nickeline (NiAs) (space group P63/mmc) by r2SCAN+rVV10 (remark: doubtful: it includes the strain energy of another functional's geometry) -> enthalpy of formation -0.32 eV/atom; vs measured: formation enthalpy = -72 kJ/mol, or -0.373 eV/atom (hexagonal, 298 K)
In2Hf2O7 (space group C2/m), external pressure of 6 GPa by DFT (PBEsol) -> mass density 8.808 g/cm3, avg. NN distance rNN 2.097 Å, average Hf-site bond length (4 nearest neighbors) 2.070 Å
HfTiSe2Te2, isolated sheet by DFT (PBE) (remark: doubtful) -> density of states within about 0.2 eV of the Fermi energy 0.281 states/eV per atom
ScPtSb (space group F-43m), in the ScNiSb lattice by PET-OMat-S (machine-learned potential) -> longitudinal sound speed in the polycrystalline material 5.371 km s⁻¹, polycrystalline transverse sound velocity 2.595 km s⁻¹, Debye temperature from elastic constants 325.7 K
PdPTe (space group Cm), under uniaxial strain of -2% in the [100] direction by DFT-LDA -> average volume per atom 19.1 A^3/atom
Al4ZrC4 (space group P-3m1), under uniaxial strain of -1% in the [1-100] direction by DFT (r2SCAN) -> average volume per atom 11.7 A^3/atom
In4Ga3N6As (space group R3m) by PET-OMat-S (machine-learned potential) -> average volume per atom 15.9 A^3/atom
Al2AsSb (space group Pmn2_1) by DFT (PBEsol) -> maximum first-shell Sb–neighbour separation r_max 2.663 Å